First-principles data

At the HSE06 ΔSCF on r²SCAN geometries level, an In atom (with a share of the trapped electrons; neighbours O at 2.11, 2.25 and 2.32 Å; nearest metal Ga at 3.12 Å; 3.23 Å from the defect) at interstitial H (charge -1; as a hydroxyl; nearest metals Ga at 2.3 Å, Ga at 2.4 Å, Ga at 3.0 Å, Ga at 3.0 Å and Ga at 3.1 Å) in low-density amorphous InGaZnO4 (5.53 g/cm³) (remark: not checked against measurements; a learned potential made the glass; metals trap two of the electrons, and in HSE06 such forms are almost never as stable as charge +1; includes a lasting rearrangement of the glass; without the cell's charged background, about 0.2 eV higher per unit of positive charge) shows a core-electron binding energy shift ΔCEBE of In 3d from the In mean in the defect-free film of -0.47 eV. At the HSE06 ΔSCF on r²SCAN geometries level, an In atom (with a share of the trapped electrons; neighbours O at 2.10, 2.11, 2.13 and 2.54 Å; nearest metal In at 2.98 Å; 1.7 Å from the defect) at an O vacancy (charge 0; the missing O was bonded to 4 In; nearest metals In at 1.7 Å, In at 1.9 Å, In at 2.4 Å, In at 2.7 Å and In at 3.6 Å) in amorphous InGaZnO_x (In/Ga/Zn molar ratio 2/1/1) (remark: not checked against measurements; a learned potential made the glass) shows a core-electron binding energy shift ΔCEBE of In 3d from the In mean in the defect-free film of -0.37 eV. At the HSE06 ΔSCF on r²SCAN geometries level, an In atom (neighbours O at 2.21, 2.23, 2.26, 2.27 and 2.32 Å; H at 1.86 Å; nearest metal In at 3.32 Å; 1.86 Å from the defect) at an O vacancy holding one H (charge +1; as H on metal; the missing O was bonded to 3 In; nearest metals In at 2.3 Å, In at 2.7 Å, In at 2.8 Å, In at 2.8 Å and In at 3.6 Å) in amorphous In2O3 (remark: not checked against measurements; a learned potential made the glass; without the cell's charged background, about 0.2 eV higher per unit of positive charge) shows a core-electron binding energy shift ΔCEBE of In 3d from the In mean in the defect-free film of 0.11 eV. At the LAK ΔSCF on r²SCAN geometries level, an In atom (with a share of the trapped electrons; neighbours O at 2.16, 2.34, 2.40 and 2.64 Å; nearest metal Ga at 2.94 Å; 2.52 Å from the defect) at an O vacancy holding one H (charge -1; as H on metal; the missing O was bonded to 1 In and 2 Ga; nearest metals Ga at 1.9 Å, In at 2.5 Å, Ga at 2.7 Å, In at 3.0 Å and In at 3.6 Å) in amorphous InGaZnO_x (In/Ga/Zn molar ratio 1/2/1) (remark: not checked against measurements; a learned potential made the glass; metals trap two of the electrons, and in HSE06 such forms are almost never as stable as charge +1; includes a lasting rearrangement of the glass; without the cell's charged background, about 0.2 eV higher per unit of positive charge) shows a core-electron binding energy shift ΔCEBE of In 3d from the In mean in the defect-free film of -0.69 eV. At the LAK ΔSCF on r²SCAN geometries level, an In atom (with a share of the trapped electrons; neighbours O at 2.15, 2.23, 2.24, 2.27 and 2.31 Å; nearest metal In at 2.79 Å; 1.99 Å from the defect) at an O vacancy (charge 0; the missing O was bonded to 3 In and 1 Ga; nearest metals In at 1.7 Å, In at 2.0 Å, Ga at 2.2 Å, In at 2.7 Å and Ga at 3.3 Å) in amorphous ternary oxide containing indium and gallium in a mole ratio of 2 to 1 (remark: not checked against measurements; a learned potential made the glass; includes a lasting rearrangement of the glass) shows a core-electron binding energy shift ΔCEBE of In 3d from the In mean in the defect-free film of -0.01 eV. At the r²SCAN ΔSCF level, an In atom (neighbours O at 2.06, 2.06, 2.06, 2.10 and 2.40 Å; nearest metal In at 3.17 Å; 2.39 Å from the defect) at an O vacancy (charge +2; the missing O was bonded to 3 In; nearest metals In at 1.7 Å, In at 2.3 Å, In at 2.4 Å, In at 3.1 Å and In at 3.3 Å) in amorphous InGaZnO_x (In/Ga/Zn molar ratio 10/1/1) (remark: not checked against measurements; a learned potential made the glass; includes a lasting rearrangement of the glass; without the cell's charged background, about 0.2 eV higher per unit of positive charge) shows a core-electron binding energy shift ΔCEBE of In 3d from the In mean in the defect-free film of -0.07 eV. At the r²SCAN ΔSCF level, an In atom (with a share of the trapped electrons; neighbours O at 2.10, 2.10, 2.19 and 2.21 Å; nearest metal In at 2.78 Å; 2.6 Å from the defect) at an O vacancy holding one H (charge -1; as H on metal; the missing O was bonded to 3 In and 1 Zn; nearest metals Zn at 1.9 Å, In at 2.2 Å, In at 2.6 Å, In at 3.1 Å and Zn at 3.7 Å) in amorphous InGaZnO_x (In/Ga/Zn molar ratio 1/1/2) (remark: not checked against measurements; a learned potential made the glass; metals trap two of the electrons, and in HSE06 such forms are almost never as stable as charge +1; includes a lasting rearrangement of the glass; without the cell's charged background, about 0.2 eV higher per unit of positive charge) shows a core-electron binding energy shift ΔCEBE of In 3d from the In mean in the defect-free film of -0.01 eV. At the HSE06 ΔSCF on r²SCAN geometries level, Mg on In's site in zinc-blende InP (space group F-43m) (charge -1, atom: In with 4 P at 2.53 to 2.57 Å, 4.1 Å from the defect) (remark: such values missed their lab check, which had only other elements; one k-point can split like atoms by about 0.3 eV) shows an In 3d binding energy shift with respect to the pristine bulk of -0.29 eV. At the LAK ΔSCF on r²SCAN geometries level, an In atom (neighbours O at 2.10, 2.13, 2.18, 2.34 and 2.46 Å; H at 1.92 Å; nearest metal In at 3.07 Å; 1.92 Å from the defect) at an O vacancy holding two H (charge +2; as one H on metal and a hydroxyl; the missing O was bonded to 2 In and 2 Zn; nearest metals In at 2.2 Å, In at 2.6 Å, Zn at 2.7 Å, Zn at 3.0 Å and In at 3.8 Å) in amorphous In-Ga-Zn oxide (In:Ga:Zn = 2:1:2) (remark: not checked against measurements; a learned potential made the glass; the structure isn't a minimum in HSE06; without the cell's charged background, about 0.2 eV higher per unit of positive charge) shows a core-electron binding energy shift ΔCEBE of In 3d from the In mean in the defect-free film of 0.22 eV. At the HSE06 ΔSCF on r²SCAN geometries level, an In atom (with a share of the trapped electrons; neighbours O at 2.13, 2.15 and 2.36 Å; nearest metal Ga at 2.79 Å; 1.96 Å from the defect) at an O vacancy holding one H (charge -1; as H on metal; the missing O was bonded to 2 In and 1 Ga; nearest metals Ga at 1.5 Å, In at 2.0 Å, In at 2.4 Å, Ga at 3.0 Å and Ga at 3.4 Å) in amorphous ternary oxide containing indium and gallium in a mole ratio of 1 to 2 (remark: not checked against measurements; a learned potential made the glass; metals trap two of the electrons, and in HSE06 such forms are almost never as stable as charge +1; without the cell's charged background, about 0.2 eV higher per unit of positive charge) shows a core-electron binding energy shift ΔCEBE of In 3d from the In mean in the defect-free film of -0.77 eV. At the r²SCAN ΔSCF level, an In atom (with a share of the trapped electrons; neighbours O at 2.03, 2.21, 2.52 and 2.55 Å; nearest metal Ga at 2.59 Å; 2.82 Å from the defect) at an O vacancy holding one H (charge -1; as H on metal; the missing O was bonded to 3 Ga; nearest metals Ga at 1.8 Å, Ga at 2.0 Å, Ga at 2.3 Å, In at 2.8 Å and Ga at 2.9 Å) in amorphous InGaZnO_x (In/Ga/Zn molar ratio 1/4/1) (remark: not checked against measurements; a learned potential made the glass; metals trap two of the electrons, and in HSE06 such forms are almost never as stable as charge +1; includes a lasting rearrangement of the glass; without the cell's charged background, about 0.2 eV higher per unit of positive charge) shows a core-electron binding energy shift ΔCEBE of In 3d from the In mean in the defect-free film of 0.08 eV. According to HSE06 ΔSCF on r²SCAN geometries, an In atom (neighbours O at 2.12, 2.13, 2.16, 2.23, 2.28 and 2.28 Å; nearest metal In at 2.97 Å) in amorphous In-Zn oxide (In:Zn = 5:1) (defect-free, quenched sample 2) (remark: not checked against measurements; a learned potential made the glass) has a core-electron binding energy shift ΔCEBE of In 3d from the In mean in the defect-free film of -0.02 eV. At the r²SCAN ΔSCF level, a metal with a share of the trapped electrons at an O vacancy (charge 0) in amorphous InGaZnO_x (In/Ga/Zn molar ratio 3/1/2) (remark: not checked against measurements; a learned potential made the glass; some sites may ionize in a larger cell; some sites include a lasting rearrangement of the glass) shows an In 3d XPS binding-energy shift from the element's average in the defect-free film (mean over 21 In-occupied sites) of -0.38 eV, a minimum In 3d core-level shift (CLS) across 21 In sites, referenced to the mean In binding energy in the defect-free film of -0.76 eV, an In 3d core-level binding energy shift relative to the In average in the defect-free film (maximum over 21 sites where the atom is In) of 0.03 eV, an In 3d XPS BE shift variability between sites where the probed atom is In (1 SD, n = 21) of 0.22 eV, a mean In 3d binding energy of the 5 sites bound to 3 O minus that of all In atoms in the defect-free film of -0.42 eV and a mean In 3d binding energy of the 9 sites bound to 4 O minus that of all In atoms in the defect-free film of -0.37 eV. According to HSE06 ΔSCF on r²SCAN geometries, an In atom (with a share of the trapped electrons; neighbours O at 2.12, 2.23, 2.25 and 2.28 Å; H at 2.03 Å; nearest metal Ga at 2.76 Å; 1.98 Å from the defect) at an O vacancy holding one H (charge -1; as H on metal; the missing O was bonded to 3 In and 1 Ga; nearest metals Ga at 1.4 Å, In at 2.0 Å, In at 2.5 Å, In at 3.6 Å and Ga at 3.9 Å) in amorphous InGaZnO_x (In/Ga/Zn molar ratio 3/1/1) (remark: not checked against measurements; a learned potential made the glass; metals trap two of the electrons, and in HSE06 such forms are almost never as stable as charge +1; without the cell's charged background, about 0.2 eV higher per unit of positive charge) has a core-electron binding energy shift ΔCEBE of In 3d from the In mean in the defect-free film of -0.24 eV. At the HSE06 ΔSCF level, an In atom (bonded to 5 O at 2.10 to 2.20 Å; 0.6 Å into the amorphous Al2O3 from the interface) in a stack of amorphous Al2O3 on an amorphous In3GaZn2O8 substrate (remark: atoms' shifts narrowly missed their lab check; one small model of the interface; includes this model's interface dipole) shows an In 3d binding energy shift relative to the average inside the amorphous In3GaZn2O8 of 0.39 eV. At the LAK ΔSCF on r²SCAN geometries level, an In atom (neighbours O at 2.03, 2.16, 2.28, 2.34 and 2.38 Å; H at 1.87 Å; nearest metal In at 3.17 Å; 1.87 Å from the defect) at interstitial H (charge -1; as H on metal; nearest metals In at 1.9 Å, In at 1.9 Å, Ga at 2.8 Å, Ga at 2.9 Å and In at 3.2 Å) in amorphous In-Ga-Zn oxide (In:Ga:Zn = 4:2:3) (remark: not checked against measurements; a learned potential made the glass; usually not the lowest form at this charge; without the cell's charged background, about 0.2 eV higher per unit of positive charge) shows a core-electron binding energy shift ΔCEBE of In 3d from the In mean in the defect-free film of 0.08 eV. At the HSE06 ΔSCF on r²SCAN geometries level, an In atom (neighbours O at 2.01, 2.04, 2.12 and 2.31 Å; nearest metal Zn at 3.07 Å; 2.22 Å from the defect) at an O vacancy (charge +2; the missing O was bonded to 2 In and 1 Ga; nearest metals In at 2.2 Å, Ga at 2.5 Å, Zn at 3.2 Å, Zn at 3.3 Å and In at 3.3 Å) in amorphous InGaZnO_x (In/Ga/Zn molar ratio 5/1/6) (remark: not checked against measurements; a learned potential made the glass; includes a lasting rearrangement of the glass; without the cell's charged background, about 0.2 eV higher per unit of positive charge) shows a core-electron binding energy shift ΔCEBE of In 3d from the In mean in the defect-free film of 0.70 eV. At the PBEsol ΔSCF on r²SCAN geometries level, an arsenic self-interstitial in CuAu-type In0.5Ga0.5As (In and Ga in alternate (001) planes (the real alloy is mostly random), charge +1, atom: In with 4 As at 2.63 to 2.69 Å, 4.1 Å from the defect) (remark: such values missed their lab check, which had only other elements; one k-point can split like atoms by about 0.3 eV) shows an In 3d binding energy shift with respect to the pristine bulk of 0.28 eV. According to HSE06 ΔSCF on r²SCAN geometries, an In atom (neighbours O at 2.07, 2.10, 2.13, 2.18 and 2.29 Å; nearest metal In at 3.13 Å; 2.34 Å from the defect) at an O vacancy (charge +2; the missing O was bonded to 4 In; nearest metals In at 1.8 Å, In at 2.3 Å, In at 2.7 Å, In at 2.7 Å and In at 3.4 Å) in amorphous ternary oxide containing indium and zinc in a mole ratio of 1 to 1 (remark: not checked against measurements; a learned potential made the glass; the structure isn't a minimum in HSE06; includes a lasting rearrangement of the glass; without the cell's charged background, about 0.2 eV higher per unit of positive charge) has a core-electron binding energy shift ΔCEBE of In 3d from the In mean in the defect-free film of -0.02 eV. At the HSE06 ΔSCF on r²SCAN geometries level, an In atom (neighbours O at 2.12, 2.12, 2.14, 2.16, 2.29 and 2.36 Å; nearest metal Ga at 3.05 Å; 3.98 Å from the defect) at an O vacancy (charge +2; the missing O was bonded to 2 In and 2 Ga; nearest metals In at 2.2 Å, Ga at 2.4 Å, In at 2.5 Å, Ga at 2.6 Å and Ga at 3.4 Å) in amorphous ternary oxide containing indium and gallium in a mole ratio of 3 to 1 (remark: not checked against measurements; a learned potential made the glass; includes a lasting rearrangement of the glass; without the cell's charged background, about 0.2 eV higher per unit of positive charge) shows a core-electron binding energy shift ΔCEBE of In 3d from the In mean in the defect-free film of -0.10 eV. According to r²SCAN ΔSCF, an In atom (with a share of the trapped electrons; neighbours O at 2.09, 2.18, 2.24 and 2.36 Å; nearest metal In at 2.98 Å; 1.72 Å from the defect) at an O vacancy (charge 0; the missing O was bonded to 3 In; nearest metals In at 1.7 Å, In at 1.9 Å, In at 2.6 Å, Ga at 3.4 Å and Ga at 3.5 Å) in amorphous ternary oxide containing indium and gallium in a mole ratio of 1 to 1 (remark: not checked against measurements; a learned potential made the glass) has a core-electron binding energy shift ΔCEBE of In 3d from the In mean in the defect-free film of -0.19 eV. According to HSE06 ΔSCF on r²SCAN geometries, an In atom (neighbours O at 2.06, 2.14, 2.14, 2.25 and 2.27 Å; H at 1.95 Å; nearest metal In at 3.20 Å; 1.95 Å from the defect) at an O vacancy holding two H (charge 0; as two H on metals; the missing O was bonded to 3 In and 1 Zn; nearest metals In at 2.1 Å, In at 2.1 Å, In at 2.1 Å, In at 3.3 Å and In at 3.8 Å) in amorphous InGaZnO_x (In/Ga/Zn molar ratio 4/1/1) (remark: not checked against measurements; a learned potential made the glass; includes a lasting rearrangement of the glass) has a core-electron binding energy shift ΔCEBE of In 3d from the In mean in the defect-free film of -0.58 eV. According to HSE06 ΔSCF on r²SCAN geometries, an In atom (with a share of the trapped electrons; neighbours O at 2.11, 2.21, 2.27 and 2.27 Å; nearest metal Ga at 2.58 Å; 4.55 Å from the defect) at interstitial H (charge -1; as a hydroxyl; nearest metals Zn at 2.4 Å, Ga at 2.5 Å, In at 2.5 Å, In at 3.0 Å and Ga at 3.2 Å) in amorphous InGaZnO_x (In/Ga/Zn molar ratio 2/2/1) (remark: not checked against measurements; a learned potential made the glass; it may ionize in a larger cell; metals trap two of the electrons, and in HSE06 such forms are almost never as stable as charge +1; without the cell's charged background, about 0.2 eV higher per unit of positive charge) has a core-electron binding energy shift ΔCEBE of In 3d from the In mean in the defect-free film of -0.61 eV. At the PBEsol ΔSCF on HSE06 geometries level, an In atom (bonded to 6 O at 2.13 to 2.32 Å; 0.7 Å into the amorphous InGaZn4O7 from the interface) in a stack of amorphous Al2O3 on an amorphous InGaZn4O7 substrate (remark: atoms' shifts narrowly missed their lab check; one small model of the interface) shows an In 3d binding energy shift relative to the average inside the amorphous InGaZn4O7 of 0.36 eV, a ΔEB(In 3d, initial state) relative to the amorphous InGaZn4O7 interior mean of 0.27 eV and a final-state contribution to the In 3d core-level shift relative to the mean line inside the amorphous InGaZn4O7 of 0.09 eV. At the r²SCAN ΔSCF level, a metal with a share of the trapped electrons at an O vacancy (charge 0) in amorphous InGaZnO_x (In/Ga/Zn molar ratio 1/3/2) (remark: not checked against measurements; a learned potential made the glass) shows an In 3d core-level binding energy shift relative to the In average in the defect-free film (maximum over 7 sites where the atom is In) of 0.07 eV, an In 3d XPS BE shift variability between sites where the probed atom is In (1 SD, n = 7) of 0.24 eV, a Zn 2p XPS binding-energy shift from the element's average in the defect-free film (mean over 4 Zn-occupied sites) of -0.06 eV, a minimum Zn 2p core-level shift (CLS) across 4 Zn sites, referenced to the mean Zn binding energy in the defect-free film of -0.11 eV, a Zn 2p core-level binding energy shift relative to the Zn average in the defect-free film (maximum over 4 sites where the atom is Zn) of 0.04 eV and a Zn 2p XPS BE shift variability between sites where the probed atom is Zn (1 SD, n = 4) of 0.07 eV. At the PBEsol ΔSCF on HSE06 geometries level, an In atom (bonded to 5 O at 2.05 to 2.20 Å; 5.2 Å into the amorphous In3GaZn2O8 from the interface) in a stack of amorphous HfO2 on an amorphous In3GaZn2O8 substrate (remark: atoms' shifts narrowly missed their lab check; one small model of the interface) shows an In 3d binding energy shift relative to the average inside the amorphous In3GaZn2O8 of -0.09 eV, a ΔEB(In 3d, initial state) relative to the amorphous In3GaZn2O8 interior mean of -0.09 eV and a final-state contribution to the In 3d core-level shift relative to the mean line inside the amorphous In3GaZn2O8 of 0.00 eV. At the HSE06 ΔSCF on r²SCAN geometries level, an In atom (with a share of the trapped electrons; neighbours O at 2.15, 2.21, 2.24 and 2.62 Å; nearest metal Zn at 2.62 Å; 3.01 Å from the defect) at interstitial H (charge -1; as a hydroxyl; nearest metals Zn at 2.3 Å, Zn at 2.6 Å, Zn at 2.6 Å, Zn at 2.6 Å and Zn at 2.7 Å) in amorphous In-Zn oxide (In:Zn = 1:2) (remark: not checked against measurements; a learned potential made the glass; it may ionize in a larger cell; metals trap two of the electrons, and in HSE06 such forms are almost never as stable as charge +1; without the cell's charged background, about 0.2 eV higher per unit of positive charge) shows a core-electron binding energy shift ΔCEBE of In 3d from the In mean in the defect-free film of -0.43 eV.